First-principles data

Formula; Case; Method; Remark; Surface density of contacts between the film's Pb and the electrode's Cu [per nm²]; Shortest Pb(film)–Cu(electrode) distance [Å]; ⟨d⟩ of Pb(film)–Cu(electrode) contacts [Å]
Cu(001)/P4mm-PbZr0.5Ti0.5O3(001)/Cu(001) junction in short circuit; 17 cation planes thick, ending in PbO, ordered alloy, fcc Cu strained to fit the film, single domain, at the interface that the polarization points toward; r2SCAN+rVV10; "not checked against measurements; an interface reacted"; 12.6; 2.69; 2.79